Simulation summary

CuRhAl4 (Cmmm)
functional: r²SCAN
cell volume per atom: 14 Å3/atom

rhombohedral Ta3WS6 (R3), +1.6% [11-20] uniaxial strain
functional: PET-MAD-S 1.6 (machine-learned potential)
cell volume per atom: 18 Å3/atom

InZnVF6 (P312), spins ferromagnetic
functional: DFT-LDA
cell volume per atom: 14 Å3/atom

tetragonal Sc2FeAl4Si2 (I4/mmm)
functional: SevenNet-l3i5 (machine-learned potential)
cell volume per atom: 17 Å3/atom